DFT results

Compound; Symmetry; System; Functional; Remark; Result
hcp Os; -; -; PET-MAD-S 1.6 (machine-learned potential); without LO-TO splitting; highest zone-center phonon 192 cm-1
AlIn5N6; Cm; at a pressure of 10 GPa; GFN1-xTB (tight binding); -; volume 14.9 Å³/atom